DFT results

compound & space group & case & theory & remark & principal ¹⁷⁷Hf hyperfine value (smallest in size) [MHz] & principal ¹⁷⁷Hf hyperfine value (middle in size) [MHz] & principal ¹⁷⁷Hf hyperfine value (largest in size) [MHz] \\
\hline
monoclinic HfO$_{2}$ & P2$_{1}$/c & pair made of substitutional Lu on the Hf site and substitutional Lu on the Hf site, charge -1, spin 1/2, about C1 symmetry, nucleus: Hf with 7 O at 2.05 to 2.21 Å, 2.1 Å from the atom with the most spin & HSE & this charge is never the stable one; the isotropic part lacks core polarization & -19.8 & -21.0 & -22.8 \\
ordered Hf$_{0.5}$Zr$_{0.5}$O$_{2}$ & Pc & pair made of an O vacancy defect and substitutional W on the Hf site, polar orthorhombic phase, Hf and Zr in alternate (001) planes, charge +1, spin 1/2, on the O site with 2 Hf and 2 Zr at a mean 2.19 Å, about C1 symmetry, nucleus: Hf with 7 O at 2.04 to 2.24 Å, 3.5 Å from the atom with the most spin & HSE & hardly checked against measurements for such a metal; the isotropic part lacks core polarization & 14.9 & 15.5 & 17.5 \\